Computed values

Task: estimate the r2SCAN+rVV10//rev-vdW-DF2 result for the reaction RhO(Cp)* → RhO* + (Cp)* on Rh(100) (remark: the same calculation in rev-vdW-DF2 missed its lab check; a bond is so stretched that an adsorbate may be little more than its pieces).
Answer: E<sub>a</sub> from the adsorbed reactant 0.59 eV

Q: What does r2SCAN+rVV10//rev-vdW-DF2 give for the reaction (MeCp)* → cyclo[C(CH<sub>2</sub>)CHCHCHCH]* + H* on Ir(100) (remark: the same calculation in rev-vdW-DF2 missed its lab check)?
A: The E<sub>a</sub> from the adsorbed reactant is 0.52 eV.